Formula  Symmetry  System  Functional  Remark  Result
CaBi<sub>7</sub>V<sub>8</sub>O<sub>32</sub>  P1  -  HSE06  -  calculated band gap in the presence of spin-orbit coupling 1.28 eV
Zn<sub>3</sub>Be<sub>8</sub>SiTe<sub>12</sub>  P1  -  r2SCANh  -  calculated band gap in the presence of spin-orbit coupling 1.05 eV; D<sub>calc</sub> 5.10 g/cm3; energy above the convex hull of competing phases 101 meV per atom
Mg<sub>11</sub>Hg<sub>4</sub>SnTe<sub>16</sub>  I-42m  -  HSEsol  -  calculated band gap in the presence of spin-orbit coupling 0.83 eV; D<sub>calc</sub> 4.94 g/cm3; energy above the convex hull of competing phases 41 meV per atom
BiTeSe  C2/m  gap: HSE06, wavelength: 589, thickness: 500  HSE06 (with r2SCAN's spin-orbit coupling added)  -  calculated band gap in the presence of spin-orbit coupling 0.53 eV; calculated offset of the smallest direct gap above the band gap in the presence of spin-orbit interaction 0.02 eV
Ra<sub>7</sub>Ba<sub>25</sub>O<sub>32</sub>  Pm-3m  -  HSE06  -  calculated band gap in the presence of spin-orbit coupling 2.89 eV
CaMg<sub>15</sub>Ge<sub>16</sub>AsN<sub>31</sub>  P1  -  HSE06  -  calculated band gap in the presence of spin-orbit coupling 3.06 eV
Sr<sub>8</sub>Zn<sub>15</sub>PdO<sub>24</sub>  Pm  -  HSE06  -  calculated band gap in the presence of spin-orbit coupling 2.93 eV; D<sub>calc</sub> 6.03 g/cm3; energy above the convex hull of competing phases 71 meV per atom
Pr<sub>8</sub>V<sub>4</sub>O<sub>15</sub>(AsO<sub>4</sub>)<sub>4</sub>Se  P1  -  HSE06  4f levels left out  calculated band gap in the presence of spin-orbit coupling 3.48 eV
Pb<sub>18</sub>PdZr<sub>5</sub>Ti<sub>12</sub>O<sub>54</sub>  Pm  -  HSE06  -  calculated band gap in the presence of spin-orbit coupling 2.41 eV
AuSb<sub>16</sub>F<sub>47</sub>  P1  -  HSE06  -  calculated band gap in the presence of spin-orbit coupling 3.41 eV
LiCd<sub>2</sub>Al<sub>5</sub>Te<sub>10</sub>  I-4  -  HSE06  -  calculated band gap in the presence of spin-orbit coupling 2.39 eV
Ca<sub>3</sub>CdO<sub>4</sub>  I4/mmm  -  HSE06  -  calculated band gap in the presence of spin-orbit coupling 3.25 eV; energy above the convex hull of competing phases 0 meV per atom
TlIn<sub>11</sub>Si<sub>12</sub>Se<sub>36</sub>  P321  -  HSE06+D3  -  calculated band gap in the presence of spin-orbit coupling 1.31 eV; D<sub>calc</sub> 5.44 g/cm3; energy above the convex hull of competing phases 20 meV per atom
AuIn<sub>11</sub>Si<sub>12</sub>Se<sub>36</sub>  C2  -  r2SCAN+rVV10  -  calculated band gap in the presence of spin-orbit coupling 0.49 eV
Sr<sub>16</sub>Bi<sub>7</sub>PdPtSc<sub>7</sub>O<sub>48</sub>  P1  -  r2SCAN  -  calculated band gap in the presence of spin-orbit coupling 0.67 eV
PbMg<sub>4</sub>Zn<sub>14</sub>Sn<sub>3</sub>Te<sub>2</sub>O<sub>32</sub>  C2  -  HSE06  -  calculated band gap in the presence of spin-orbit coupling 2.83 eV; energy above the convex hull of competing phases 17 meV per atom
SmTa<sub>3</sub>O<sub>9</sub>  Pmc2<sub>1</sub>  -  HSE06  4f levels left out  calculated band gap in the presence of spin-orbit coupling 4.28 eV
ordered Mg<sub>0.9375</sub>Cd<sub>0.0625</sub>O  P4/mmm  -  HSE06  -  calculated band gap in the presence of spin-orbit coupling 3.53 eV; D<sub>calc</sub> 3.96 g/cm3; energy above the convex hull of competing phases 36 meV per atom
K<sub>4</sub>Li<sub>8</sub>Bi<sub>3</sub>Sb  Pm-3m  -  HSE06  -  calculated band gap in the presence of spin-orbit coupling 0.95 eV; D<sub>calc</sub> 4.10 g/cm3; energy above the convex hull of competing phases 71 meV per atom
Gd<sub>8</sub>Ta<sub>7</sub>ReO<sub>32</sub>  C2  -  HSE06  -  calculated band gap in the presence of spin-orbit coupling 2.30 eV
La12BiMg3Al5Se27  P1  -  HSE06  -  calculated band gap in the presence of spin-orbit coupling 1.50 eV
K<sub>40</sub>Cu<sub>8</sub>PtO<sub>16</sub>Se<sub>7</sub>  I4/mmm  -  HSEsol  -  calculated band gap in the presence of spin-orbit coupling 2.58 eV; D<sub>calc</sub> 2.69 g/cm3; energy above the convex hull of competing phases 7 meV per atom
Bi<sub>16</sub>Ge<sub>2</sub>Si<sub>10</sub>O<sub>47</sub>(O<sub>2</sub>)  P1  -  HSEsol  -  calculated band gap in the presence of spin-orbit coupling 4.55 eV; D<sub>calc</sub> 6.90 g/cm3; energy above the convex hull of competing phases 26 meV per atom
Zr8OsW15O64  R3  -  HSE06  -  calculated band gap in the presence of spin-orbit coupling 2.19 eV